Computed values

At the r2SCAN+rVV10 level, BiIn₂AlS₆ [C2/c, No. 15] shows a me* (DOS) of 0.70 m0, an effective conduction band density of states (300 K) of 1.5e+19 per cm³, an energy difference between the first and second conduction bands of 0.71 eV, a valence-band hole effective mass of 1.2 m0, an effective hole mass for density of states calculations of 1.9 m0 and a valence-band effective DOS at 300 K of 6.7e+19 per cm³.
At the r2SCAN+rVV10 level, C18H20N2NiO4 [P-1] shows an energy separation ΔE to the next valence band of 0.34 eV.
According to r2SCAN+U, Co₆O₅F₇ [P1, No. 1] has an elastic modulus c24 of -22.0 GPa, an elastic modulus c25 of -8.5 GPa, an elastic modulus c26 of -16.2 GPa, an elastic modulus c34 of 8.0 GPa, an elastic modulus c35 of 10.8 GPa and an elastic modulus c36 of 28.5 GPa.
According to r2SCAN+U, Cu₇Mn₁₁O₂₄ [P1, No. 1] has a magnetization of 0.96 T and a spin polarization at EF of 100 %.